First-principles data

## Fe3CoB2 [Fmm2]
MACE-MPA-0 (machine-learned potential) results
K0: 233 GPa